{"compound": "product complex of the gas-phase abstraction Ti(N(CH3)2)3Cp + OH → Ti(CH3NCH2)(N(CH3)2)2Cp + H2O", "system": "doublet", "method": "r²SCAN-D4//ωB97X-D3(BJ)", "remark": "not checked against measurements", "ΔH_298 with respect to the isolated reactants [kJ mol⁻¹]": -166.0}